DFT results

| Compound | System | Functional | Remark | 2D elastic stiffness c11 (single layer) [N/m] | 2D elastic stiffness c12 (single layer) [N/m] |
|---|---|---|---|---|---|
| AcBbA BcCaB → AcBbA CaAbC sliding pathway of bilayer α-In₂Se₃ with its four-coordinate sides face to face | biaxial strain of -1%, stacking sequence read from the bottom up, capital letters denote anions | DFT (LDA) | not checked against measurements | 76.3 | 32.4 |